Computed values

Compound, Case, Method, "d(La-O) of the new bond, product [angstrom]"
hydroxylated hexagonal La2O3(0001) surface with 10.0 OH/nm², "reaction O-La(iPrCp)2* + H2O → O-La(iPrCp)(OH)* + iPrCpH (co-reactant's ligand exchange; following O-H* + La(iPrCp)3 → O-La(iPrCp)2* + iPrCpH; the grafted La is bonded to one O and two OH of the surface), slab model with a 1.20 nm² lateral cell", r²SCAN+rVV10, 2.47